{"compound": "M-phase (P21/c) ZrO2 (111) film with 5 layers of metal ions and vacuum on both sides", "system": "with 1 × (O replaced by 2 Cl) on each face per 49 Å² cell", "method": "r2SCAN+rVV10", "remark": "not checked against measurements", "mean bond length of O bound to 3 cations (at the face with the higher vacuum level) [Å]": 2.12, "mean Bader charge of O bound to 3 cations (at the face with the higher vacuum level) [e]": -1.30, "mean bond length of O bound to 4 cations (at the face with the higher vacuum level) [Å]": 2.20, "mean Bader charge of O bound to 4 cations (at the face with the higher vacuum level) [e]": -1.35}
{"compound": "amorphous SiCN:H with a hydrogen content of 21 at.% (simulation cell Si46N32C26H28)", "system": "one NH3 molecule, at one cell's lowest site, centred 1.89 Å from the nearest atom of the undisturbed glass, closest contact H to H 1.30 Å, at rest", "method": "r2SCAN+rVV10", "remark": "the glass is a bond-switching model; bonds of the glass change; for the intact gas, which may also react with the glass", "Bader charge of the molecule [e]": -0.08, "longest bond length in the molecule [Å]": 1.069, "largest displacement of an atom of the glass [Å]": 0.80, "strain energy of the glass [eV]": 2.11}
{"compound": "isolated neutral K–Mo atom pair", "system": "lowest electronic state found", "method": "scalar-relativistic r2SCAN", "highest occupied orbital energy (0.25 Å apart) [eV]": -5.29, "highest occupied orbital energy (0.3 Å apart) [eV]": -5.55, "highest occupied orbital energy (0.35 Å apart) [eV]": -4.90, "highest occupied orbital energy (0.4 Å apart) [eV]": -4.41, "highest occupied orbital energy (0.45 Å apart) [eV]": -4.21, "highest occupied orbital energy (0.5 Å apart) [eV]": -4.83}
{"compound": "m-hafnium(IV) oxide", "system": "complex formed by nitrogen substituting for oxygen and aluminum substituting for hafnium, charge +3, spin 1/2, on the O site with 3 Hf at a mean 2.08 Å, about C1 symmetry, nucleus: O with 1 N at 1.35 Å and 2 Hf at 2.16 to 2.29 Å, 1.35 Å from the atom with the most spin", "method": "r2SCAN on HSE06 geometries", "quadrupole coupling eQVzz/h of ¹⁷O [MHz]": -12.6, "net spin on the atom (in its Voronoi cell) [electrons]": 0.113}
{"compound": "interstitial oxygen in amorphous gallium zinc oxide (Ga:Zn = 1:2)", "system": "charge -1, with O bonded to Zn at 1.88 Å, Zn at 1.98 Å, Zn at 2.03 Å", "method": "r²SCAN", "remark": "a learned potential made the glass", "Bader charge of that O [e]": -1.00}
{"compound": "N on O's site in amorphous In-Ga-Zn oxide (In:Ga:Zn = 5:1:3)", "system": "at an O site originally bonded to Zn at 1.99 Å, In at 2.05 Å, In at 2.09 Å", "method": "DD-PBE0", "remark": "a learned potential made the glass; not checked against measurements, and a related check on crystals missed; a single hole may be bound too weakly; one site in one model", "effective correlation energy U [eV]": 1.31}
{"compound": "a-Al2O3/a-In3GaZn2O8 stack", "system": "Ga atom (bonded to 5 O at 1.88 to 2.06 Å; 4.1 Å into the amorphous In3GaZn2O8 from the interface) in a stack", "method": "r2SCAN ΔSCF on HSE06 geometries", "remark": "atoms' shifts narrowly missed their lab check; one small model of the interface", "core-level Ga 2p binding-energy shift (relative to the mean line inside the amorphous In3GaZn2O8) [eV]": -0.11}
{"compound": "dissociative electron attachment to gas-phase SiClBrI yielding Cl⁻ and SiBrI", "method": "r2SCAN-D4//ωB97X-D3(BJ)", "remark": "not checked against measurements", "thermochemical threshold energy at 0 K [eV]": -0.40}
{"compound": "solid AsI3", "system": "molecular crystal, space group R-3, 2 formula units per primitive cell", "method": "rev-vdW-DF2", "remark": "this method missed its lab check on differences between like compounds; melting and decomposition are ignored; the crystal's bond lengths may be wrong, to judge by measurements; the molecule's bonding changes as it leaves the crystal; the crystal's vibrations may need more k-points; this functional's sublimation energies depend on the pseudopotentials", "log10 of the vapor pressure in Pa (25 °C)": -5.1, "log10 of the vapor pressure in Pa (150 °C)": 0.7, "log10 of the vapor pressure in Pa (200 °C)": 2.1, "log10 of the vapor pressure in Pa (250 °C)": 3.3, "sublimation temperature at a vapor pressure of 1 Torr [K]": 473}
{"compound": "clean Cu(111) surface", "system": "O atom (in Cl2OP; bonded to P, and to Cu of the surface) of reacted POCl3 (split into Cl2OP (on Cu) and Cl (on Cu)), coverage 1.14 per nm²", "method": "r2SCAN+rVV10", "remark": "other products may be lower", "bond length O-P [Å]": 1.52, "bond length O-Cu (to the surface) [Å]": 2.07, "height above the adsorbate-free surface's top heavy atom [Å]": 2.1}
{"compound": "ordered Ge0.25Si0.75", "space_group": "P-4m2", "system": "strontium substituting for germanium, an ordered alloy, with the pure elements as reservoirs", "method": "HSE06", "remark": "not checked against measurements", "formation energy with Fermi level in mid gap [eV]": 3.43, "most stable charge with Fermi level in mid gap [e]": 0.00, "formation energy with Fermi level at valence band top (charge +1) [eV]": 3.20, "formation energy with Fermi level at valence band top (charge 0) [eV]": 3.43, "formation energy with Fermi level at valence band top (charge -1) [eV]": 3.93, "formation energy with Fermi level at valence band top (charge -2) [eV]": 4.75}
{"compound": "Σ33 (714)[11-2] symmetric tilt grain boundary in CsCl-type RuAl", "method": "LDA + Landauer transport", "remark": "the same calculation in r2SCAN missed its lab check on pure metals' clean boundaries; its magnetic state is unsure", "specific resistance of one spin channel alone (spin up) [fΩ m²]": 2.04, "specific resistance of one spin channel alone (spin down) [fΩ m²]": 2.04}